Simulation summary

We ran r2SCAN+rVV10 on Zr$_5$SSe$_9$ (Cm) (remark: doubtful: it includes the strain energy of another functional's geometry) and found that its formation energy is -1.60 eV per atom. When SrCa$_3$Rh (P$\bar{1}$) is calculated with r2SCAN+SOC, the formation energy is -0.21 eV per atom. When Cs$_2$Mg$_2$Zn$_6$AsP$_5$ (Fmm2) is calculated with PBEsol, the formation energy is -0.39 eV per atom. We ran optB88-vdW on Cr$_3$Co$_5$ (Cmmm) (remark: doubtful: it includes the strain energy of another functional's geometry) and found that its formation energy is 0.11 eV per atom.